Simulation summary

According to DFT-HSE06, Rb2Na4MgSc4HfO12 (#51) has a theoretical Eg^SOC of 5.31 eV, a density of 4.60 g/cm³ and an energy relative to competing phases of 46 meV per atom. At the DFT-HSE06 level, Sm6Ge2RuS14 (#4) (remark: 4f levels left out) shows a theoretical Eg^SOC of 2.18 eV. According to DFT-HSE06, Zn4PS2I (I-4) has a theoretical Eg^SOC of 2.64 eV and an energy relative to competing phases of 38 meV per atom. At the r2SCANh level, Ga15Al16Ge2As31 (#160) shows a theoretical Eg^SOC of 0.75 eV, a density of 4.50 g/cm³ and an energy relative to competing phases of 28 meV per atom.